DFT results

- diamond cubic Si in Fd-3m, Zn on Si's site next to a vacancy of Si, charge -2, spin 1, about C3v symmetry, nucleus: Si with 4 Si at 2.35 to 2.37 Å, 2.37 Å from the atom with the most spin, mean of 6 alike: HSE Voronoi atomic spin population ρ 0.042 electrons, net s-electron spin within the atom's projector augmented-wave sphere 0.002 electrons, p-orbital spin population in the atom's PAW sphere 0.010 electrons, Nd↑ − Nd↓ in the atom's PAW sphere 0.003 electrons